First-principles data

| formula | space group | system | method | remark | E_surf [J/m2] |
|---|---|---|---|---|---|
| tetragonal Sc2Ge (0 0 1) | P4/nmm, no. 129 | 22.3 Å thin film | HSE03 | doubtful: it includes the strain energy of another functional's geometry | 0.99 |